Calculated properties

Crystal	Space group	Functional	net magnetization [μ_B/atom]
V3WTe2 (vanadium tungsten telluride)	C2/m, No. 12	GGA-PBEsol	0.00
TaNbB2 (tantalum niobium boride)	Amm2, No. 38	GGA-PBEsol	0.00
Ag3BiCu3O8	C2/m	r2SCAN meta-GGA	0.06
Al15Ti8SbO40	Pm	HSE06 hybrid DFT	0.00